| Formula | Symmetry | Case | Method | Result |
|---|---|---|---|---|
| ordered Cd0.5Zn0.5O | P4/nmm | in the GeZnO2 lattice | PBEsol | nearest-neighbor distance averaged over all atoms 2.040 Å; average nearest-neighbor distance at the 4-coordinate Cd site 2.135 Å |
| RbGaSiO4 | P63 | in the RbAlSiO4 lattice | PBE | nearest-neighbor distance averaged over all atoms 1.858 Å; average nearest-neighbor distance at the 4-coordinate Ga site 1.839 Å |
| Ta2Zr2C3Si | R3m | in the Ta2Nb2C3Si lattice | LDA | nearest-neighbor distance averaged over all atoms 2.242 Å; first-shell ⟨d⟩ at the Zr site 2.243 Å |
| Sc2AlGaO6 | R3 | on the lattice of V2AlGaO6 | PBEsol | nearest-neighbor distance averaged over all atoms 1.888 Å; average nearest-neighbor distance at the 6-coordinate Sc site 2.067 Å |